We ran HSE06 level and multiphonon plus radiative capture, with detailed balance on the sodium–sulfur defect pair in the Al32In4N36 lattice and found that its DLTS peak temperature Tm is 791 K.
We ran HSE06 level and multiphonon plus radiative capture, with detailed balance on the As impurity in Al12Ga24N36 and found that its DLTS peak temperature Tm is 396 K.
When the Ca impurity in Al18Ga18N36 is calculated with HSE06 level and multiphonon plus radiative capture, with detailed balance, the DLTS peak temperature Tm is 466 K.
When the strontium–oxygen defect pair in the Al6Ga30N36 lattice is calculated with HSE06 level and multiphonon plus radiative capture, with detailed balance, the DLTS peak temperature Tm is 313 K.
When the lithium–oxygen defect pair in the Al9Ga27N36 lattice is calculated with HSE06 level and multiphonon plus radiative capture, with detailed balance, the DLTS peak temperature Tm is 457 K.
When C in Ga32In4N36 is calculated with HSE06 level and multiphonon plus radiative capture, with detailed balance, the DLTS peak temperature Tm is 359 K.
We ran HSE06 level and multiphonon plus radiative capture, with detailed balance on the Ca impurity in AlN and found that its DLTS peak temperature Tm is 607 K.
When the Hg impurity in Al17Ga13In6N36 is calculated with VASP (HSE06 on PBE+U geometries), the DLTS peak temperature Tm is 545 K, the emission energy is 2.08 eV and the Cn,rad is 0.225 10⁻¹³ cm³/s.